Simulation summary

## bond scission of adsorbed SiHBr$_3$ that gives SiHBr$_2$* and Br* on tungsten (110)
harmonic transition-state theory on r2SCAN+rVV10//rev-vdW-DF2 results
remark: the same calculation in rev-vdW-DF2 missed its lab check on barriers; it probably has a faster way to split
log10 of the rate constant of the forward reaction in s⁻¹ at 200 °C: 11.9
log10 of the rate constant of the forward reaction in s⁻¹ at 300 °C: 12.0
log10 of the rate constant of the forward reaction in s⁻¹ at 400 °C: 12.1
log10 k$_b$ (s⁻¹ per site, unit coverages) at 300 °C: -16.5
log10 of the reactive uptake coefficient per gas-surface collision at T = 300 °C: 0.0

## reaction CH$_2$CHCHCH$_2$* + O* → CH$_2$CHCHCH* + OH* on the Rh(100) surface
harmonic transition-state theory on rev-vdW-DF2 results
remark: this method missed its lab check on barriers
log10 of the forward rate constant in s⁻¹ at 200 °C, per site at unit coverages: 2.0
log10 of the forward rate constant in s⁻¹ at 300 °C, per site at unit coverages: 3.7
log10 of the forward rate constant in s⁻¹ at 400 °C, per site at unit coverages: 4.9
log10 k$_b$ (s⁻¹ per site, unit coverages) at 300 °C: 4.0

## the reaction NH3* → NH2* + H* on Mo(110) precovered with 6.2 I per nm², 1.12 nm² cell
harmonic transition-state theory on RPBE//rev-vdW-DF2 results
log10 of the rate constant of the forward reaction in s⁻¹ at 200 °C: 2.3
log10 of the rate constant of the forward reaction in s⁻¹ at 300 °C: 4.1
log10 of the rate constant of the forward reaction in s⁻¹ at 400 °C: 5.3
log10 k$_b$ (s⁻¹ per site, unit coverages) at 300 °C: 0.3

## reaction N2H4* → 2 NH2* on Ir(211) precovered with 1.6 (MeCp) per nm², simulation cell of 1.82 nm² in the surface plane
harmonic transition-state theory on rev-vdW-DF2 results
remark: this method missed its lab check on clean surfaces' barriers
log10 of the rate constant of the forward reaction in s⁻¹ at 200 °C: 11.9
log10 of the rate constant of the forward reaction in s⁻¹ at 300 °C: 12.2
log10 of the rate constant of the forward reaction in s⁻¹ at 400 °C: 12.4
log10 k$_b$ (s⁻¹ per site, unit coverages) at 300 °C: -10.2

## the reaction NiI* → Ni* + I* on Al-terminated Ni2Al3(10-11)
harmonic transition-state theory on RPBE//rev-vdW-DF2 results
log10 of the rate constant of the forward reaction in s⁻¹ at 200 °C: 7.8
log10 of the rate constant of the forward reaction in s⁻¹ at 300 °C: 8.6
log10 of the rate constant of the forward reaction in s⁻¹ at 400 °C: 9.1
log10 k$_b$ (s⁻¹ per site, unit coverages) at 300 °C: 10.6

## reaction Ru(dmbd)(CO)3* + O* → Ru(CH3C(CH2)C(CH2)CH2)(CO)3* + OH* on Ru(10-15) precovered with 5.9 O per nm², 1.69 nm² cell, dmbd: 2,3-dimethylbutadiene
harmonic transition-state theory on RPBE//rev-vdW-DF2 results
remark: the search may have missed a lower arrangement of the layer; may be too fast, as any rise to the separated fragments isn't counted
log10 of the forward rate constant in s⁻¹ at 200 °C, per site at unit coverages: -3.4
log10 of the forward rate constant in s⁻¹ at 300 °C, per site at unit coverages: -0.6
log10 of the forward rate constant in s⁻¹ at 400 °C, per site at unit coverages: 1.4

## the reaction CH3O* → CH3* + O* on Al/Cu-terminated η2-CuAl(001) (axes b < c < a)
harmonic transition-state theory on r2SCAN+rVV10//rev-vdW-DF2 results
remark: the same calculation in rev-vdW-DF2 missed its lab check on barriers
log10 of the rate constant of the forward reaction in s⁻¹ at 200 °C: -1.3
log10 of the rate constant of the forward reaction in s⁻¹ at 300 °C: 1.5
log10 of the rate constant of the forward reaction in s⁻¹ at 400 °C: 3.5
log10 k$_b$ (s⁻¹ per site, unit coverages) at 300 °C: -7.1

## reaction Zr(N(CH3)2)2(Cp)* → Zr(N(CH3)2)2* + (Cp)* on Al-terminated D023-ZrAl3(110)
harmonic transition-state theory on optB88-vdW//rev-vdW-DF2 results
remark: the same calculation in rev-vdW-DF2 missed its lab check on barriers; the saddle has no imaginary mode on a rigid slab
log10 of the rate constant of the forward reaction in s⁻¹ at 200 °C: -10.5
log10 of the rate constant of the forward reaction in s⁻¹ at 300 °C: -6.3
log10 of the rate constant of the forward reaction in s⁻¹ at 400 °C: -3.3
log10 k$_b$ (s⁻¹ per site, unit coverages) at 300 °C: -1.2

## reaction Ni(tmeda)Cl* + AlH3Cl* → NiH(tmeda)Cl* + AlH2Cl* on Al-terminated NiAl(100), tmeda: tetramethylethylenediamine
harmonic transition-state theory on r2SCAN+rVV10//rev-vdW-DF2 results
remark: the same calculation in rev-vdW-DF2 missed its lab check on barriers
log10 of the forward rate constant in s⁻¹ at 200 °C, per site at unit coverages: 12.8
log10 of the forward rate constant in s⁻¹ at 300 °C, per site at unit coverages: 12.8
log10 of the forward rate constant in s⁻¹ at 400 °C, per site at unit coverages: 12.9
log10 k$_b$ (s⁻¹ per site, unit coverages) at 300 °C: 11.2

## reaction Al(CH3)2Cl* → Al(CH3)2* + Cl* on Al-terminated θ-CuAl2(001) precovered with 2.2 Me-amd per nm², 1.83 nm² cell, Me-amd: N,N'-dimethylacetamidinate
harmonic transition-state theory on rev-vdW-DF2 results
remark: this method missed its lab check on clean surfaces' barriers; the layer rearranges into a lower form than its reference; the layer has a lower arrangement that the search missed; counts from the reactant's rearranged layer; the top may be too high, as its layer is in a higher form than the reactant's; may be too fast, as any rise to the separated fragments isn't counted
log10 of the rate constant of the forward reaction in s⁻¹ at 200 °C: 8.4
log10 of the rate constant of the forward reaction in s⁻¹ at 300 °C: 9.2
log10 of the rate constant of the forward reaction in s⁻¹ at 400 °C: 9.7

## elementary step SiCl$_4$(ads) → SiCl$_3$(ads) + Cl(ads) on CsCl-structured RuSi(110) terminated by both Ru and Si, at Ru precoverage of 16.5 nm⁻², simulation cell of 0.97 nm² in the surface plane
harmonic transition-state theory on optB88-vdW//rev-vdW-DF2 results
remark: the same calculation in rev-vdW-DF2 missed its lab check on clean surfaces' barriers; the program warned about an electronic state; the saddle is mainly another motion than the bond's breaking; may be too fast, as any rise to the separated fragments isn't counted; DFT didn't follow the whole path; further bonds break past the saddle
log10 of the rate constant of the forward reaction in s⁻¹ at 200 °C: 11.4
log10 of the rate constant of the forward reaction in s⁻¹ at 300 °C: 11.6
log10 of the rate constant of the forward reaction in s⁻¹ at 400 °C: 11.7
log10 of the reactive uptake coefficient per gas-surface collision at T = 300 °C: 0.0

## reaction iPr-amd* → CH3CH(CH3)NC(CH2)NCH(CH3)CH3* + H* on Co/Si-terminated CoSi2(110), iPr-amd: N,N'-diisopropylacetamidinate
harmonic transition-state theory on rev-vdW-DF2 results
remark: this method missed its lab check on barriers
log10 of the rate constant of the forward reaction in s⁻¹ at 200 °C: 3.8
log10 of the rate constant of the forward reaction in s⁻¹ at 300 °C: 5.3
log10 of the rate constant of the forward reaction in s⁻¹ at 400 °C: 6.4
log10 k$_b$ (s⁻¹ per site, unit coverages) at 300 °C: 7.9

## Hf(HBr)N* formation from Hf(NH)Br* on Hf/N-terminated HfN(100)
harmonic transition-state theory on r2SCAN+rVV10//rev-vdW-DF2 results
remark: the same calculation in rev-vdW-DF2 missed its lab check on barriers; the path's real top is probably higher; only an estimate, as no saddle converged
log10 of the rate constant of the forward reaction in s⁻¹ at 200 °C: -24.4
log10 of the rate constant of the forward reaction in s⁻¹ at 300 °C: -17.8
log10 of the rate constant of the forward reaction in s⁻¹ at 400 °C: -13.1
base-10 logarithm of the reverse reaction rate constant in s⁻¹ at 300 °C: 12.6

## the reaction SiF2N(CH3)2* → SiFN(CH3)2* + F* on Si/Ti-terminated C54-TiSi2(131) (axes a < b < c)
harmonic transition-state theory on rev-vdW-DF2 results
remark: this method missed its lab check on barriers
log10 of the rate constant of the forward reaction in s⁻¹ at 200 °C: 12.2
log10 of the rate constant of the forward reaction in s⁻¹ at 300 °C: 12.4
log10 of the rate constant of the forward reaction in s⁻¹ at 400 °C: 12.4
log10 k$_b$ (s⁻¹ per site, unit coverages) at 300 °C: 7.8